Compound & Symmetry & System & Method & Remark & Em (Cu_i, lowest-barrier path, HSE06) [eV] \\
\hline
SnVO4 & Cmmm & - & HSE06 (on a learned potential's structures, which DFT didn't relax again where its forces were small, with any size correction from that potential's own relaxations, and in HSE06's lattice) & here with no correction for the supercell's size & 0.36 \\
Si35C37 & P-4m2 & ion: Cu, by: interstitial, directions: 1 & a search for hops corrected in HSE06 (with a learned potential, which alone relaxed some or all structures) & here with no correction for the supercell's size & 2.24 \\
Mg3Ta3N7 & R3 & ion: Cu, by: interstitial, directions: 1 & HSE06 (on a learned potential's structures, which DFT didn't relax again where its forces were small, with any size correction from that potential's own relaxations, and in HSE06's lattice) & - & 4.94 \\
monoclinic Ti₃Ga₃La₅O₁₈ & C2/m, no. 12 & ion: Cu, by: interstitial, directions: 1 & HSE06 (on a learned potential's structures, which DFT didn't relax again where its forces were small, with any size correction from that potential's own relaxations, and in HSE06's lattice) & here with no correction for the supercell's size & 4.53 \\
cubic pyrochlore Sc₂Ge₂O₇ & - & ion: Cu, by: interstitial, directions: 1 & a search for hops corrected in HSE06 (with a learned potential, which alone relaxed some or all structures) & - & 1.92 \\
pyrochlore Zr₂Nd₂O₇ & - & ion: Cu, by: interstitial, directions: 1 & a search for hops corrected in HSE06 (with a learned potential, which alone relaxed some or all structures) & here with no correction for the supercell's size & 1.43 \\
triclinic Mn₃Lu₂O₆ & P1̄, no. 2 & ion: Cu, by: interstitial, directions: 1 & a search for hops corrected in HSE06 (with a learned potential, which alone relaxed some or all structures) & - & 1.17 \\
Y2BeO4 & Pnma & ion: Cu, by: interstitial, directions: 1 & a search for hops corrected in HSE06 (with a learned potential, which alone relaxed some or all structures) & - & 0.05 \\
orthorhombic CrAg₂O₄ & Pnma, no. 62 & - & a search for hops corrected in HSE06 (with a learned potential, which alone relaxed some or all structures) & here with no correction for the supercell's size & 0.38 \\
orthorhombic Cs₄SO₄Te & Pmc2₁, no. 26 & ion: Cu, by: interstitial, directions: 1 & HSE06 (on a learned potential's structures, which DFT didn't relax again where its forces were small, with any size correction from that potential's own relaxations, and in HSE06's lattice) & - & 1.19 \\
cubic SrBa₃O₄ & Pm3̄m, no. 221 & - & a search for hops corrected in HSE06 (with a learned potential, which alone relaxed some or all structures) & - & 0.7 \\
Ca3V2O8 & R-3c & ion: Cu, by: interstitial, directions: 1 & a search for hops corrected in HSE06 (with a learned potential, which alone relaxed some or all structures) & - & 3.21 \\
Y3NiAl3TiO12 & Ia-3 & ion: Cu, by: interstitial, directions: 1 & a search for hops corrected in HSE06 (with a learned potential, which alone relaxed some or all structures) & - & 0.95 \\
orthorhombic Ti₃Ba₆Te₂O₁₈ & Imm2, no. 44 & ion: Cu, by: interstitial, directions: 1 & a search for hops corrected in HSE06 (with a learned potential, which alone relaxed some or all structures) & - & 3.26 \\
rhombohedral Hf₃Sc₄O₁₂ & R3, no. 146 & ion: Cu, by: interstitial, directions: 1 & HSE06 (on a learned potential's structures, which DFT didn't relax again where its forces were small, with any size correction from that potential's own relaxations, and in HSE06's lattice) & - & 1.47 \\
epsilon-Bi₂O₃ & - & - & a search for hops corrected in HSE06 (with a learned potential, which alone relaxed some or all structures) & here with no correction for the supercell's size & 0.44 \\
trigonal V₅Rb₃O₁₄ & P31m, no. 157 & ion: Cu, by: interstitial, directions: 1 & a search for hops corrected in HSE06 (with a learned potential, which alone relaxed some or all structures) & - & 1.07 \\
monoclinic Ni₃Mg₁₀O₁₆ & C2/m, no. 12 & ion: Cu, by: interstitial, directions: 1 & HSE06 (on a learned potential's structures, which DFT didn't relax again where its forces were small, with any size correction from that potential's own relaxations, and in HSE06's lattice) & - & 2.68 \\
monoclinic LuSiO₅B & P2₁/c, no. 14 & - & a search for hops corrected in HSE06 (with a learned potential, which alone relaxed some or all structures) & - & 0.1 \\
tetragonal Ga₂ZnGeN₄ & I4̄, no. 82 & ion: Cu, by: interstitial, directions: 1 & a search for hops corrected in HSE06 (with a learned potential, which alone relaxed some or all structures) & - & 1.19 \\